First-principles data

According to PET-OMAD-S (machine-learned potential), rhombohedral Ge$_{3}$Si$_{5}$ in No. 160 (uniaxially strained by -1.6% along [0001]) has an energy relative to the unstrained cell of 2.418 meV/atom and a uniaxial stress, positive in tension of -2.290 GPa.